DFT results

At the r2SCAN molecular dynamics level, the recoil ejection of H from the surface of Si(100)-(2×1) with 0.5 ML NH₂ and 0.5 ML H, one of each on every dimer, NH₂ on the same side of every dimer in the row (H atom 0.89 Å below the topmost atom, with 1 H-Si bond to the surface, 3.684 eV recoil along the outward surface normal, 1.18 nm² cell, 0 K, single trajectory) shows a greatest force pulling the H back of 2.77 eV/Å, a rise of the H at the greatest force of 0.53 Å, an angle of its flight from the normal (as the H comes clear) of 25 degrees, a kinetic energy of its lateral motion (as the H comes clear) of 0.04 eV, a kinetic energy of the slab (as the H comes clear) of 0.03 eV and a largest displacement in the slab (as the H comes clear) of 0.08 Å.